DFT results

tetragonal lead titanate (P4mm, #99), Re(Pb), substituted fraction x = 1/8
functional: r²SCAN
remark: doubtful
maximum local spin moment: 1.483 μ_B

CoTeI (Pmmn, #59)
functional: LDA
N(E) within ~0.4 eV of EF: 0.943 states/eV per atom

Y4Rh3Pt (P4/mmm, #123)
functional: BEEF-vdW
N(E) within ~0.4 eV of EF: 0.506 states/eV per atom

AlB2P2As (C2, #5), (100) surface, 15.4 Å thick film
functional: HSE06
VBM depth below vacuum: 5.30 eV

HfIrCoIn (F-43m), (110) surface, 4.5 Å film
functional: LDA
work function Φ: 4.44 eV

AgSeO3, neutral O vacancy (3-fold site) in a sheet, 20-atom cell, from the pure elements
functional: PBEsol
E_f: -0.20 eV

CoPdSi4 (R-3m, #166), (11-20) surface, 3.9 Å thick film
functional: GAM
remark: doubtful: it includes the strain energy of another functional's geometry
γ_surf: 1.30 J m⁻²

InAl5As5Sb (Pm, #6)
functional: r²SCAN
unit cell dimension a: 5.812 angstrom
b lattice parameter: 4.120 angstrom
lattice constant c: 12.38 angstrom